Computed values

RPBE//rev-vdW-DF2 predicts that adsorbed MoOF2 on Mo(321) (remark: the same calculation in rev-vdW-DF2 missed its lab check; some starts fell apart, so it may be short-lived) has a binding energy to the surface (negative if bound) of -3.95 eV and a formation energy relative to Mo(s), HF(g), H2O(g) and H2(g) of -3.06 eV.
ωB97M-V//r2SCAN+rVV10 predicts that COS adsorbed on bare Si(100), with buckled dimers (p(2×2)) (coverage 0.85 per nm², intact) (remark: the same calculation in r2SCAN+rVV10 missed its lab check; partly dissociated, with a bond stretched by over 18%) has a ΔE_ads (negative means binding) of -1.92 eV.
rev-vdW-DF2//r2SCAN+rVV10 gives HCOOH/a-Al2O3 with 7.2 surface OH groups per nm² (adsorbed without dissociation, 0.90/nm²) (remark: not checked against measurements; one small patch, and a learned potential made the glass; the surface is metastable, as it has a lower form; at best metastable, as a reacted form is lower in r2SCAN+rVV10) a ΔE_ads (negative means binding) of -1.15 eV.
rev-vdW-DF2 predicts that AlMe3 adsorbed on Pt(111), with a quarter layer of O in fcc hollows (2×2) (adsorbed without dissociation, 0.94/nm²) (remark: not checked against measurements; counts from the monomer, though the vapour can be largely dimers; at best metastable, as a reacted form is lower in r2SCAN+rVV10) has a ΔE_ads (negative means binding) of -0.73 eV.
r2SCAN+rVV10 gives AlMe2Cl adsorbed on α-quartz SiO2(0001) with 9.7 F per nm² (adsorbed without dissociation, 0.70/nm²) (remark: not checked against measurements; counts from the monomer, though the vapour can be largely dimers; at best metastable, as a reacted form is lower in r2SCAN+rVV10) a ΔE_ads (negative means binding) of -0.56 eV.
optB88-vdW//rev-vdW-DF2 predicts that CH3CH2CH3 adsorbed on N-terminated ε-TaN(10-11) (remark: the same calculation in rev-vdW-DF2 missed its lab check) has a binding energy to the surface (negative if bound) of -0.75 eV and a formation energy ΔEf with respect to gaseous CH4 and H2 of 0.59 eV.
r2SCAN+rVV10//rev-vdW-DF2 gives Ir(MeCp)(chd) adsorbed on Ir(111) precovered with 7.4 O per nm² (1.61 nm² cell, chd: 1,3-cyclohexadiene) (remark: the same calculation in rev-vdW-DF2 missed its lab check on clean surfaces; an adsorbed state may be short-lived) a binding energy to the surface (negative if bound) of -1.42 eV and a change in adsorbate binding energy from the clean surface (positive = weakened, negative = strengthened) of 0.15 eV.
optB88-vdW//rev-vdW-DF2 gives SiCl3OH adsorbed on Si-terminated Mo5Si3(110) (remark: the same calculation in rev-vdW-DF2 missed its lab check) a binding energy to the surface (negative if bound) of -0.59 eV and a formation energy w.r.t. H2O(g) + SiH4(g) + HCl(g) + H2(g) of -3.99 eV.
RPBE//rev-vdW-DF2 predicts that adsorbed CH3C(CH2)OH on Ru(0001) (remark: the same calculation in rev-vdW-DF2 missed its lab check) has a binding energy to the surface (negative if bound) of -0.27 eV and a formation energy referenced to gas-phase CH4, H2O and H2 of 3.45 eV.
HSE06-D3//r2SCAN+rVV10 gives CHF3(ads) on bare monoclinic-phase HfO2(-111) (adsorbed without dissociation, 0.76/nm²) (remark: not checked against measurements) a ΔE_ads (negative means binding) of -0.61 eV.
rev-vdW-DF2//r2SCAN+rVV10 predicts that Ta(NMe2)5 adsorbed on amorphous Si3N4 with 4.3 NH2 and 4.3 NH per nm² (adsorbed without dissociation, 0.86/nm²) (remark: not checked against measurements; one small patch, and a learned potential made the glass; the surface is metastable, as it has a lower form) has a ΔE_ads (negative means binding) of -0.87 eV.
optB88-vdW//rev-vdW-DF2 predicts that adsorbed CH3CH2CH2CH3 on W(110) (remark: the same calculation in rev-vdW-DF2 missed its lab check) has a binding energy to the surface (negative if bound) of -0.55 eV and a formation energy ΔEf with respect to gaseous CH4 and H2 of 1.41 eV.